Calculated properties

crystal; symmetry; method; resistivity at 300 K of a square wire 8 nm wide in r2SCAN [μΩ cm]
D022 Ga3Hf; No. 139; r2SCAN; 29.4